Computed values

formula	case	theory	remark	result
Si$_{0.5}$Ge$_{0.5}$(100) surface in which each Si–Ge dimer has OH on Si and H on Ge, with the OH alternating between the two sides of the row	reaction Ru(tmm)(CO)3 → Ru(tmm)(CO)2* + CO (Ru(tmm)(CO)3 = tricarbonyl(trimethylenemethane)ruthenium), surface cell area 1.22 nm²	r2SCAN+rVV10	this method missed its lab check on barriers; one random arrangement of the alloy	E$_{a}$ from the adsorbed state 1.69 eV; apparent activation energy relative to the separated reactants 1.06 eV
bare cobalt(0001)	reaction C2H5O* + H2 → EtOH + H* at a full inhibitor layer of ethanol (bound by EtOH → C2H5O* + ½ H2; 5.4 per nm²), surface cell area 1.47 nm²	RPBE//r2SCAN+rVV10	r2SCAN+rVV10 missed its lab check on layers' densities and losses; a bond of the adsorbed molecule is much longer than in the gas	E$_{a}$ from the adsorbed state 0.42 eV
(111) face of TiN with a complete fluorine adlayer in the bulk-continuation nitrogen sites	reaction F* + MoCl5 → Cl* + MoFCl4, surface cell area 0.93 nm²	optB88-vdW//r2SCAN+rVV10	r2SCAN+rVV10 missed its lab check on barriers; an approximate top, which may be no true saddle	E$_{a}$ from the adsorbed state 1.13 eV; apparent activation energy relative to the separated reactants 0.37 eV
wurtzite CoO(0001) with 5.7 bridging OH per nm² (a model of cobalt's native oxide), carrying the product of O-H* + Mo(NtBu)2(NMe2)2 → O-Mo(NtBu)2(NMe2)* + HNMe2	reaction Mo(NtBu)2(NMe2)* + H2 → MoH(NtBu)(NHtBu)(NMe2)*, 1.40 nm² cell	r2SCAN+rVV10	not checked against measurements; the reference surface relaxed to a lower form	E$_{a}$ from the adsorbed state 0.98 eV; apparent activation energy relative to the separated reactants 0.91 eV; E(adsorbed products) − E(separated reactants) -0.32 eV
amorphous HfO$_{2}$ slab with a coverage of 6.7 OH nm⁻², holding the Ru(dmbd)(CO)$_{2}$ fragment left when Ru(dmbd)(CO)$_{3}$ loses CO	reaction Ru(dmbd)(CO)2* + H2 → RuH(CO)2(dmbd·H)*, surface cell area 1.19 nm²	optB88-vdW//r2SCAN+rVV10	not checked against measurements; one patch of a glass that a learned potential made; the precursor's own reaction is doubtful	E$_{a}$ from the adsorbed state 1.59 eV; apparent activation energy relative to the separated reactants 1.46 eV; E(adsorbed products) − E(separated reactants) -0.49 eV
amorphous WO$_{3}$, OH coverage 4.1 nm⁻² (native WOx model)	reaction C4H10O3P* + H2O → BuPO3H2 + OH* at a full inhibitor layer of butylphosphonic acid (bound by BuPO3H2 + OH* → PC4H10O3* + H2O; 1.4 per nm²), surface cell area 1.46 nm²	rev-vdW-DF2//r2SCAN+rVV10	r2SCAN+rVV10 missed its lab check on layers' densities and losses; an approximate top, which may be no true saddle; an unconfirmed saddle; one patch of a glass that a learned potential made	E$_{a}$ from the adsorbed state 1.85 eV; apparent activation energy relative to the separated reactants 1.26 eV
bare copper(111)	reaction SiMe2Cl2 → SiMe2Cl* + Cl* (SiMe2Cl2 = dichlorodimethylsilane), surface cell area 0.88 nm²	optB88-vdW//r2SCAN+rVV10	r2SCAN+rVV10 missed its lab check on barriers	E$_{a}$ from the adsorbed state 0.95 eV; apparent activation energy relative to the separated reactants 0.44 eV
hydroxylated rutile SnO$_{2}$ (110) slab with 4.7 terminal OH/nm² and 4.7 bridging OH/nm²	reaction O-H* + Ru(tmm)(CO)3 → O-Ru(CO)3(tmm·H)* (Ru(tmm)(CO)3 = tricarbonyl(trimethylenemethane)ruthenium), surface cell area 1.29 nm²	rev-vdW-DF2//r2SCAN+rVV10	r2SCAN+rVV10 missed its lab check on barriers; a lower path may exist; other bonds change too; sensitive to the slab's thickness	E$_{a}$ from the adsorbed state 1.17 eV; apparent activation energy relative to the separated reactants 0.73 eV
Ru(0001) with 1 ML of H in fcc hollow sites	reaction MoOCl4 → MoCl4* + O*, surface cell area 1.01 nm²	rev-vdW-DF2//r2SCAN+rVV10	r2SCAN+rVV10 missed its lab check on barriers; crowded by its periodic images; the adsorbed molecule is an ion	E$_{a}$ from the adsorbed state 1.74 eV
bare Pt(111)	reaction C6H15O3Si* + H2O → Si(nPr)(OMe)3 + OH* at a full inhibitor layer of trimethoxy(propyl)silane (bound by Si(nPr)(OMe)3 → SiC6H15O3* + ½ H2; 1.8 per nm²), 1.67 nm² cell	rev-vdW-DF2//r2SCAN+rVV10	r2SCAN+rVV10 missed its lab check on layers' densities and losses	E$_{a}$ from the adsorbed state 1.61 eV; apparent activation energy relative to the separated reactants 1.14 eV; E(adsorbed products) − E(separated reactants) 0.31 eV; ΔE$_{rxn}$ (separated reactants → separated products) 1.39 eV; by-product desorption energy 1.08 eV
α-cristobalite SiO2(101) with 4.9 Cl per nm²	reaction MoCl5 → MoCl4* + Cl* (opening one of the surface's Si-O bonds), 1.63 nm² cell	rev-vdW-DF2//r2SCAN+rVV10	r2SCAN+rVV10 missed its lab check on barriers; a lower path may exist	E$_{a}$ from the adsorbed state 3.19 eV; apparent activation energy relative to the separated reactants 2.88 eV
amorphous Ta$_{2}$O$_{5}$ at 4.7 OH·nm⁻² bearing the O-Ru(EtCp)* species left when Ru(EtCp)(NC4H4) reacts with O-H* and loses its pyrrolyl ligand as pyrrole	reaction Ru(EtCp)* + H2 → RuH* + EtCpH, surface cell area 1.27 nm²	r2SCAN+rVV10	not checked against measurements; a lower path may exist; one patch of a glass that a learned potential made; the slab has a lower form	E$_{a}$ from the adsorbed state 1.33 eV; apparent activation energy relative to the separated reactants 0.92 eV
amorphous MoO3 with 4.1 OH per nm² (a model of molybdenum's native oxide), carrying the product of O-H* + Ru(tmm)(CO)3 → O-Ru(CO)3(tmm·H)*	reaction Ru(CO)3(tmm·H)* + H2 → RuH(CO)3(tmm·H)* + H* (with that H on an atom that held the fragment), surface cell area 1.46 nm²	rev-vdW-DF2//r2SCAN+rVV10	not checked against measurements; a lower path may exist; one patch of a glass that a learned potential made; the path was followed in a higher electronic state	E$_{a}$ from the adsorbed state 1.89 eV; apparent activation energy relative to the separated reactants 1.66 eV
bare cubic TaN(100), distorted	reaction EtOH → OEt* + H* (by O-H scission, on the surface's metal atoms; EtOH = ethanol), 1.54 nm² cell	rev-vdW-DF2//r2SCAN+rVV10	r2SCAN+rVV10 missed its lab check on barriers; a structure isn't fully relaxed; its electronic state is in doubt; the ideal slab's distortion is peculiar to this cell	E$_{a}$ from the adsorbed state 0.71 eV; apparent activation energy relative to the separated reactants -0.38 eV
a-Si$_{3}$N$_{4}$ with 4.3 NH$_{2}$/nm² and 4.3 NH/nm²	reaction N-H* + MoCl5 → N-MoCl4* + HCl at a full inhibitor layer of phenol (bound by phenol → C6H5O* + H*; 1.7 per nm²), less one molecule per cell,, surface cell area 1.16 nm²	optB88-vdW//r2SCAN+rVV10	not checked against measurements; its edge-sharing tetrahedra may be unusually reactive; its electronic state is in doubt; one patch of a glass that a learned potential made; the slab has a lower form	E$_{a}$ from the adsorbed state 0.64 eV
H-terminated Ge(100)-(2×1), one H per surface dimer atom	reaction MoOCl4 → MoOCl3* + Cl*, surface cell area 1.28 nm²	HSE06-D3(BJ)//r2SCAN+rVV10	r2SCAN+rVV10 missed its lab check on barriers; an electron probably moves on adsorption; its electronic state is in doubt; the saddle may be that of another motion	E$_{a}$ from the adsorbed state 0.72 eV
hydroxylated hexagonal La$_{2}$O$_{3}$(0001) (10.0 OH/nm²)	reaction O-H* + Ru(EtCp)2 → O-Ru(EtCp)* + EtCpH (Ru(EtCp)2 = bis(ethylcyclopentadienyl)ruthenium), surface cell area 1.20 nm²	optB88-vdW//r2SCAN+rVV10	r2SCAN+rVV10 missed its lab check on barriers; the slab has a lower form; the surface has many forms, and lower ones may exist	E$_{a}$ from the adsorbed state 2.18 eV; apparent activation energy relative to the separated reactants 1.08 eV
bare tungsten(110)	reaction C7H18NSi* → CH2* + C6H16NSi* at a full inhibitor layer of (diethylamino)trimethylsilane (bound by SiMe3(NEt2) → SiC7H18N* + ½ H2; 2.0 per nm²), surface cell area 1.48 nm²	rev-vdW-DF2//r2SCAN+rVV10	r2SCAN+rVV10 missed its lab check on layers' densities and losses	E$_{a}$ 0.06 eV
bare molybdenum(110)	reaction HfCp2Me2 → Hf(C5H5)2Me* + Me* (HfCp2Me2 = bis(cyclopentadienyl)dimethylhafnium), surface cell area 1.12 nm²	RPBE//r2SCAN+rVV10	r2SCAN+rVV10 missed its lab check on barriers; a higher saddle may lie on the way; a lower path may exist; other bonds change too; the adsorbed molecule has a nearly broken bond	E$_{a}$ from the adsorbed state 0.00 eV
bare Rh(111)	reaction MoOCl4 → MoCl4* + O*, 0.99 nm² cell	r2SCAN+rVV10	this method missed its lab check on barriers; a lower path may exist; a lower, reacted state exists; r2SCAN+rVV10's magnetism here may be an artefact	E$_{a}$ from the adsorbed state 0.86 eV
clean (100) surface of TiC	reaction HfCp(NMe2)3 → Hf(C5H5)(NMe2)2* + NMe2* (HfCp(NMe2)3 = (cyclopentadienyl)tris(dimethylamido)hafnium), surface cell area 1.21 nm²	optB88-vdW//r2SCAN+rVV10	r2SCAN+rVV10 missed its lab check on barriers; a higher saddle may lie on the way; crowded by its periodic images; the saddle covers only part of the step; the saddle may be that of another motion	E$_{a}$ from the adsorbed state 0.47 eV; apparent activation energy relative to the separated reactants -1.14 eV